First-principles data

| Compound | Symmetry | System | Functional | Remark | Result | lab value |
|---|---|---|---|---|---|---|
| Sn2S3Se | Cm | sheet, 2 layers | PBE+D3 | doubtful | effective mass of electrons 0.36 mₑ | - |
| Pb3ZrTi2O9 | P4mm | Ga substituting for Pb (site 2 of 3), 1 in 6 | DFT (PBEsol) | - | ΔE$_{sub}$ 1.13 eV | - |
| TaZrCu | I4mm, tetragonal | neutral zirconium vacancy ($\mathrm{V_{Zr}}$), 27-atom cell, chemical potentials of the pure elements | PET-OMat-S (machine-learned potential) | - | E$_f$ 1.91 eV | - |
| LuSc$_2$F$_9$ | Cmmm, orthorhombic | bismuth dopant on a scandium site ($\mathrm{Bi_{Sc}}$), 1 in every 4 substituted | DFT (PBE) | - | ΔE$_{sub}$ 7.12 eV | - |
| LaYO3 | P2/m | - | DFT (PBEsol) | - | volume per atom 14.7 Å³ per atom | - |
| HfTa2C3 | Immm | neutral Ta vacancy, 30-atom cell | vdW-DF-C09 | - | near-Fermi-level density of states (DOS, window half-width ≈ 0.4 eV) 0.237 states/eV per atom | - |
| AgAl$_4$ | C2/m, monoclinic | (100)-oriented surface, 12.3 Å thick film | PET-MAD-S 1.6 (machine-learned potential) | - | specific surface energy 1.05 J m⁻² | - |
| In$_2$O$_3$ | C2/m, monoclinic | (100)-oriented surface, 6.4 Å thick film | r2SCAN+D3(BJ) | - | CBM depth below vacuum 5.26 eV | In2O3 (Ia-3): electron affinity = 4.5 eV |